First-principles data

r²SCAN+rVV10 predicts that R-3 MgPSe3(0001) on P63/mmc MoSe2(0001) has a W_sep of 0.270 J m⁻², a minimum distance across the interface d_min of 3.63 Å and an interfacial dipole energy of -0.0338 eV.
r²SCAN+rVV10 with HSE06 band edges gives orthorhombic Sr₂Ge (100) grown on hexagonal ZnO (101̄0) an E_v(film) - E_v(substrate) of 2.58 eV and an E_c(film) - E_c(substrate) of 0.840 eV.
r²SCAN+rVV10 predicts that orthorhombic Pd₂B (010) on top of trirutile ZnSb₂O₆ (100) (remark: this method failed a lab check: work of separation) has a W_sep of 3.23 J m⁻².
r²SCAN+rVV10 with HSE06 band edges gives fcc Ag (100) on tetragonal PbTiO₃ (100) (remark: this method failed a lab check: a barrier's change between two metals on one substrate) an electron Schottky barrier of 0.433 eV and a hole Schottky barrier of 2.42 eV.
r²SCAN+rVV10 gives Fm-3m Al(100) on C2/m Y2Si2O7(110) (remark: this method failed a lab check: work of separation) a W_sep of 0.826 J m⁻².
r²SCAN+rVV10 with HSE06 band edges predicts that rock-salt NaI (110) grown on half-Heusler TmNiSb (110), lattice match 2 (remark: 4f levels left out) has an E_v(film) - E_v(substrate) of -3.35 eV and an E_c(film) - E_c(substrate) of 0.737 eV.
r²SCAN+rVV10 with HSE06 band edges predicts that hexagonal Hf (0001) on hexagonal Li₃P (101̄0), lattice match 2 (remark: this method failed a lab check: a barrier's change between two metals on one substrate) has an electron Schottky barrier of -0.184 eV and a hole Schottky barrier of 1.47 eV.
r²SCAN+rVV10 gives hexagonal MgTe (101̄0) on top of rhombohedral Th₃N₄ (0001) a W_sep of 0.794 J m⁻², a minimum distance across the interface d_min of 2.04 Å and an interfacial dipole energy of 1.02 eV.
r²SCAN+rVV10 predicts that cubic Na₂S (111) on top of antifluorite Be₂C (111), lattice match 2 has a W_sep of 0.338 J m⁻², a minimum distance across the interface d_min of 2.39 Å and an interfacial dipole energy of -1.41 eV.
r²SCAN+rVV10 with HSE06 band edges predicts that P42/mnm MgF2(100) on P63/mmc MoTe2(0001) has an E_v(film) - E_v(substrate) of -5.94 eV and an E_c(film) - E_c(substrate) of 2.48 eV.
r²SCAN+rVV10 predicts that P-4m2 AlInP2(100) [zincblende (110)] on I4/m Ba2CaWO6(001) has a W_sep of 1.31 J m⁻², a minimum distance across the interface d_min of 1.78 Å and an interfacial dipole energy of 3.06 eV.
r²SCAN+rVV10 with HSE06 band edges gives tetragonal BaTiO₃ (110) grown on zircon-type NbBO₄ (100) an E_v(film) - E_v(substrate) of -0.361 eV and an E_c(film) - E_c(substrate) of -1.38 eV.
r²SCAN+rVV10 gives hexagonal AlN (112̄0) on top of rhombohedral Ga₂O₃ (011̄2) a W_sep of 3.64 J m⁻², a minimum distance across the interface d_min of 1.81 Å and an interfacial dipole energy of -0.545 eV.
r²SCAN+rVV10 with HSE06 band edges predicts that tetragonal GeO₂ (110) grown on tetragonal AlInP₂ (100) [zincblende (110)] has an E_v(film) - E_v(substrate) of -2.30 eV and an E_c(film) - E_c(substrate) of -0.741 eV.
HSE06 with spin–orbit coupling gives the Ga₀.₆₈₇₅In₀.₃₁₂₅P–ZnTe₀.₂₅Se₀.₇₅ heterointerface (substrate: Ge(110)) an E_v(first layer) - E_v(second layer) of 0.0310 eV, a calculated band gap E_g of the first layer of 1.93 eV and a calculated band gap E_g of the second layer of 1.95 eV.
r²SCAN+rVV10 with HSE06 band edges predicts that cubic RuSi (110) grown on zinc-blende BeTe (110) has an E_v(film) - E_v(substrate) of 0.547 eV and an E_c(film) - E_c(substrate) of -1.14 eV.
r2SCAN meta-GGA predicts that V₂W₂Re intermetallic [I4/mmm] has a density of 15.03 g/cm^3, an E_compound − E_competing phases of 9 meV atom⁻¹, a cohesive energy per atom of 6.81 eV per atom and a density of states at the Fermi energy of 0.31 per eV per atom.
r²SCAN+rVV10 with HSE06 band edges gives fcc Au (111) on cubic BaS (100), lattice match 2 (remark: this method failed a lab check: a barrier's change between two metals on one substrate) an electron Schottky barrier of 1.43 eV and a hole Schottky barrier of 1.64 eV.
r²SCAN+rVV10 predicts that hexagonal GaN (0001)B on top of rhombohedral MoS₂ (0001), lattice match 2 has a W_sep of 0.661 J m⁻², a minimum distance across the interface d_min of 2.33 Å and an interfacial dipole energy of 0.219 eV.
r²SCAN+rVV10 predicts that I4/mcm V5Si3(101) on P63mc AlN(10-10) has a minimum distance across the interface d_min of 1.82 Å and an interfacial dipole energy of -0.0615 eV.
r²SCAN+rVV10 gives tetragonal WSi₂ (001) on top of tetragonal ZrAl₃ (001) a W_sep of 3.26 J m⁻², a minimum distance across the interface d_min of 2.51 Å and a contact potential difference of 0.403 eV.
r²SCAN+rVV10 with HSE06 band edges gives orthorhombic InGaN₂ (100) [wurtzite (11-20)] grown on tetragonal HfO₂ (001) an E_v(film) - E_v(substrate) of 2.12 eV and an E_c(film) - E_c(substrate) of -2.59 eV.
r²SCAN+rVV10 gives fcc Au (110) on top of orthorhombic Sb₂Se₃ (100) a minimum distance across the interface d_min of 2.56 Å and an interfacial dipole energy of 0.545 eV.
r²SCAN+rVV10 predicts that fcc Pt (100) on top of rock-salt LiF (100) (remark: this method failed a lab check: work of separation) has a W_sep of 0.566 J m⁻².